Computed values

Formula	Symmetry	Functional	Result
Pr3Cu4Sn4	Immm	r²SCAN	DOS at E_F with SOC 0.21 per eV per atom
MgNi2Sc	No. 225	r²SCAN	Sc 3d electron count per atom (filled states) 2.1; DOS-weighted average of E − E_F over occupied Sc 3d states -2.19 eV; Ni 3d electron count per atom (filled states) 9.0; DOS-weighted average of E − E_F over occupied Ni 3d states -1.87 eV
SrCaSiS4	Ama2	r²SCAN	mean Bader effective charge Q_B of Sr 1.56 e; mean Bader effective charge Q_B of Ca 1.55 e; mean Bader effective charge Q_B of Si 2.69 e; mean Bader effective charge Q_B of S -1.45 e
MgAuGa	P-62m	r²SCAN	spectral width of the hyperbolic regime 0.00 eV; average interband ε₂ between 800 and 2500 nm 55
Li4P3	Pnma	r²SCAN	phosphorus 3p density of states at the Fermi energy per eV per phosphorus atom 0.19
O15P3ReSi2	No. 2	r²SCAN	B/G ratio 0.99; longitudinal sound velocity 5.21 km s⁻¹; transverse sound velocity 3.42 km s⁻¹; Debye sound velocity v_D 3.74 km s⁻¹; Θ_D 469 K; κ_ph,min 1.2 W m-1 K-1
CuGaSe4Sn	No. 82	r²SCAN+rVV10	B/G ratio 1.76; longitudinal sound velocity 3.69 km s⁻¹; transverse sound velocity 2.10 km s⁻¹; Debye sound velocity v_D 2.34 km s⁻¹; Θ_D 239 K; κ_ph,min 0.52 W m-1 K-1
Cs2RbWF6	Fm-3m	r²SCAN+U	mean Bader effective charge Q_B of Cs 0.93 e; mean Bader effective charge Q_B of Rb 0.90 e; mean Bader effective charge Q_B of W 2.19 e; mean Bader effective charge Q_B of F -0.82 e